Computed values

crystal, system, theory, dipole moment [D]
gaseous ZrCl3(hmds), name: (bis(trimethylsilyl)amido)trichlorozirconium, ωB97M-V without VV10//ωB97X-D3(BJ), 4.11
gaseous SiF(OCH3)3, -, ωB97X-D3(BJ), 0.27